{"compound": "Nb2Ru", "system": "(001)-oriented film, ≈10-Å-thick layer", "method": "DFT (PBEsol)", "density of states within about 0.2 eV of the Fermi energy [states/eV per atom]": 1.510}
{"compound": "SiBiTe3", "space_group": "P-31m", "system": "free-standing 2D crystal, 1L nanosheet", "method": "DFT-LDA", "ionization energy [eV]": 5.44}
{"compound": "ScOF", "space_group": "Fddd", "method": "HSE06 hybrid DFT", "a [Å]": 6.977, "b-axis lattice constant [Å]": 8.031, "c lattice constant [Å]": 9.943}
{"compound": "Sc2MoGa5", "space_group": "I4mm", "method": "vdW-DF-C09", "density of states within about 0.2 eV of the Fermi energy [states/eV per atom]": 0.442}